r2SCAN+rVV10 predicts that initially bare Ir(111), after adsorbing 7.9 I per nm² (0.76 nm² cell) (remark: from a provisional projection) has an arithmetic mean of the I-Ir ICOHP over added I atoms bonded to 1 Ir of -2.22 eV and an ICOBI bond index of the I–Ir bonds, averaged over added I with Ir coordination number 1 of 0.45.